Simulation summary

RPBE//rev-vdW-DF2 gives MoO$_{2}$Br$_{2}$* → MoO$_{2}$Br* + Br* on Mo(321) precovered with 10.8 H/nm² (1.11 nm² cell) (remark: it may split as it lands; a ligand has nearly left the adsorbed molecule; the layer rearranges into a higher form than its reference, and a lower one may exist) an activation barrier from the adsorbed reactant of 0.17 eV.